Compound & Symmetry & Case & Method & Result \\
\hline
PS$_6$SbSn & R3 & - & PBE+D3(BJ) & cell parameter a 6.219 Å; c lattice constant 19.74 Å \\
Cd$_4$Li$_8$Pd$_3$Sn & Pm-3m & - & DFT-LDA & DOS near E$_F$ (about ±0.4 eV) 0.259 states/eV per atom \\
BeSnP2 & - & (110) film, about 10 Å thick (on the ordered crystal's own axes), with Sb for the outermost P & HSE06@PBE & calculated energy gap 0.86 eV \\
Pb$_4$Se$_3$SnTe$_2$ & R3m & - & DFT (PBE) & calculated smallest direct gap 0.433 eV \\